Computed values

rock-salt magnesia, Sc-Ti pair (Sc_Mg–Ti_Mg), charge 0, spin 3/2, about C2v symmetry by HSE -> integrated spin density summed over all Mg sites 0.13 electrons, integrated spin density summed over all O sites 0.45 electrons, integrated spin density summed over all Sc sites 0.47 electrons, integrated spin density summed over all Ti sites 1.96 electrons